First-principles data

Formula, Space group, Functional, Electronic DOS in a window of about ±0.2 eV centered on the Fermi energy [states/eV per atom], Mean Fermi speed [10⁵ m/s]
MgPd2Zn, "Fm-3m, cubic", HSE06 hybrid DFT, 0.358, 8.401